AlFeMnRu (R3m, No. 160) by PBEsol → density of states within about 0.4 eV of the Fermi level 0.604 states/eV per atom, largest spin moment on one atom 2.310 μB
Mn4AlZn3 (Im-3m) by PBEsol+DMFT → largest lasting moment of a d shell in the paramagnet 2.692 μB, largest instantaneous moment of a d shell 3.035 μB
Al8Ir4V3 (Pm-3m, No. 221), neutral Al_{i}, 30-atom cell, chemical potentials of the pure elements by r2SCAN → formation energy 0.16 eV
L12 Ni3Fe (Pm-3m), Ga substituting for Fe, 1 in 8 by r2SCAN+rVV10 → density of states within about 0.4 eV of the Fermi level 0.578 states/eV per atom, spin polarisation near the Fermi level -51.84 %, net spin moment of the cell 37.79 μB, largest spin moment on one atom 3.198 μB
GeGa2O4 (Ama2), H substituting for O (site 1 of 3), 1 in 24 by PBEsol → net spin moment of the cell 1 μB, largest spin moment on one atom 0.070 μB
CrHf2N3(0 0 1) surface (I4/mmm, No. 139), 19.7 Å thin film by PBEsol+DMFT → largest lasting moment of a d shell in the paramagnet 2.815 μB, largest instantaneous moment of a d shell 3.161 μB
HfInIr2(1 0 0) surface (I4/mmm, No. 139), 6.4 Å thin film by r2SCAN → density of states within about 0.2 eV of the Fermi level 0.708 states/eV per atom
MnPt4PdAs (P4/mmm) by r2SCAN-L → density of states within about 0.4 eV of the Fermi level 0.402 states/eV per atom, spin polarisation near the Fermi level 27.60 %, largest spin moment on one atom 4.070 μB
Mo3VSe8 (Imm2), neutral Se vacancy (site 4 of 4), 24-atom cell by HSE06 → net spin moment of the cell 1.999 μB, largest spin moment on one atom 1.575 μB
L12 GeNi3, Sb_{Ni}, Sb doping level: 4.17% by optB88-vdW → density of states within about 0.4 eV of the Fermi level 0.620 states/eV per atom
ClPZn2 (I-42d, No. 122) by PBEsol → volume 21.3 Å³/atom
LiCa2NSe (P4/mmm) by HSE06 → computed widest gap near the Fermi level 1.825 eV, computed gap between filled and empty levels 1.825 eV